Compound & Space group & Case & Theory & Energy in RPBE above the mixture of its competing phases [meV per atom] \\
\hline
Li2Fe4S7 & P1 & compare: mixture & RPBE against the same mixture & 44 \\
LiRhSiO4 & Imma & compare: mixture & RPBE against the same mixture & 51 \\